compound, symmetry, system, functional, remark, result
strontium magnesium hydride (Sr₂MgH₆), P-3m1, "Mg self-interstitial, chemical potentials set by the host's decomposition products", r²SCAN with HSE06 band edges, further charges may be stable, energy of formation for net charge +1 with the electron chemical potential at the VBM -0.45 eV; energy of formation for net charge 0 with the electron chemical potential at the VBM 3.25 eV
yttrium cobalt antimonide (YCo₂Sb₂), P4/nmm, -, r²SCAN+SOC, -, magnetic anisotropy constant K -0.0053 MJ/m³; magnetocrystalline anisotropy (MCA) -0.0031 meV per magnetic atom